DFT results

We ran RPBE on the Pd4Sc3(14-50) surface (R-3) and found that its adsorption energy of whole CO2 in RPBE is -1.63 eV. When the Bi5Sr3(011) surface (Fdd2) is calculated with RPBE, the adsorption energy of whole CO2 in RPBE is -0.75 eV. When the Zn11Y(210) surface (I41/amd) is calculated with RPBE, the adsorption energy of whole CO2 in RPBE is -0.28 eV. We ran RPBE on the Nb3NiS6(0001) surface (P6322) and found that its adsorption energy of whole CO2 in RPBE is -0.13 eV. When the (100) surface of DySb (Fm-3m) is calculated with RPBE, the adsorption energy of whole CO2 in RPBE is -0.09 eV. When the Ni2TmGe2(001) surface (I4/mmm) is calculated with RPBE, the adsorption energy of whole CO2 in RPBE is -1.40 eV. When the Zn5CuZr(011) surface (Pnma) is calculated with RPBE, the adsorption energy of whole CO2 in RPBE is -0.64 eV. When the Rh3Tm2Ge5(001) surface (C2/c) is calculated with RPBE, the adsorption energy of whole CO2 in RPBE is -0.32 eV.